Simulation summary

rev-vdW-DF2 run on bismuth oxysulfide in No. 160 finished: ρ_calc = 8.287 g/cc, mean distance to the closest neighbouring atom = 2.490 angstrom, lattice parameter a = 3.765 angstrom, unit cell dimension c = 23.60 angstrom, S-site bond length averaged over the 3 nearest neighbours = 2.712 angstrom
rSCAN run on B2 cobalt aluminide (remark: doubtful) finished: DOS spin polarization near E_F = 60.84 %, maximum site-projected spin moment = 0.209 μ_B
LDA run on NbMoS3Se in No. 156, pressurized to 6 GPa finished: calculated E_gap = 0.00 eV
LDA run on TiNbGe4 in F222, at 5 GPa finished: calculated E_gap = 0.00 eV
PW91 run on In4ScAlN6 in No. 156 finished: reciprocal of the direction-averaged inverse hole effective mass = 0.357 m_0
PBE+D3 run on Al4P2AsSb in No. 8 finished: reciprocal of the direction-averaged inverse hole effective mass = 0.253 m_0
GGA-PBEsol run on CoAgCuPd in No. 156, under biaxial strain of +0.8% in the (0001) plane finished: net magnetization = 0.49 μB per atom
rev-vdW-DF2 run on MgPbO2 in P4mm finished: ρ_calc = 6.668 g/cc, mean distance to the closest neighbouring atom = 2.105 angstrom, lattice parameter a = 3.955 angstrom, unit cell dimension c = 12.58 angstrom, Pb-site bond length averaged over the 4 nearest neighbours = 2.334 angstrom
GGA-PBEsol run on KLaNbRuO6 in No. 216, uniaxial strain ε = +3% along [111] finished: density of states N(E) averaged over approximately E_F ± 0.2 eV = 0.351 states/eV per atom, maximum site-projected spin moment = 0.664 μ_B, energy difference ΔE with respect to the unstrained lattice = 2.890 meV atom⁻¹, σ (uniaxial, tension positive) = 3.133 GPa
revPBE run on HfZrRuN3 in No. 164, cell parameters taken from HfZrNbN3 finished: density of states N(E) averaged over approximately E_F ± 0.4 eV = 0.309 states/eV per atom
GGA-PBE run on Ti2SeS in Imm2, -0.75% biaxial strain in the (100) plane finished: lattice parameter a = 3.365 angstrom, lattice parameter b = 6.576 angstrom, unit cell dimension c = 5.753 angstrom, ρ_calc = 5.393 g/cc, mean distance to the closest neighbouring atom = 2.520 angstrom, min. Ti–1NN distance = 2.518 angstrom
PBE+D3(BJ) run on In3GaTe4 in No. 156 finished: bulk modulus B = 24 GPa